First-principles data

Calculations on In2GaAl3N6 in Cm with HSE06 hybrid DFT yield a calculated band gap of 2.82 eV.
With HSE06@PBE, we obtain for antifluorite lithium sulfide in Fm-3m a calculated band gap of 4.32 eV.
With DFT (PBEsol), we obtain for GaIn<sub>2</sub>As<sub>2</sub>Sb in P3m1 a N(E) within ~0.4 eV of E<sub>F</sub> of 0.078 states/eV per atom.
With DFT (PBEsol), we obtain for a (11-20)-oriented niobium phosphide surface in P-6m2 (9.9 Å film) a γ<sub>surf</sub> of 2.63 J/m².
Calculations on a neutral missing Ga atom (v<sub>Ga</sub>) (site 2 of 3) in Ga<sub>5</sub>BAs<sub>6</sub> in Pmm2 (24-atom cell) with DFT (PBEsol) yield a mean outward NN displacement Δr around the defect of -0.264 Å and a largest atomic shift in the host crystal of 0.333 Å.
With DFT (PBEsol), we obtain for the (11-20) surface of Mg3SSeTe in P3m1 (4.2 Å film) an ionization energy of 6.19 eV.
With DFT (PBE), we obtain for the (10-10) surface of wurtzite BP in P63mc (11.0 Å film) (remark: doubtful: it includes the strain energy of another functional's geometry) a γ<sub>surf</sub> of 1.48 J/m².
Calculations on the (001) surface of rock-salt TiN in Fm-3m (10.5 Å film) with DFT (PBEsol) yield a mean NN distance of 2.062 Å, a film thickness measured between the outermost atomic centers of 8.546 Å and a minimum distance between any two atoms of 1.995 Å.